First-principles data

## SrTa2O3(BO3)2 (R32)
r2SCAN with spin-orbit coupling results
fraction of the CBM spin texture along a single axis (r2SCAN): 50 %
overall weight of one spin axis in the CB-edge spin texture with the r2SCAN meta-GGA: 50 %
r2SCAN VBM valley splitting: 0.000 meV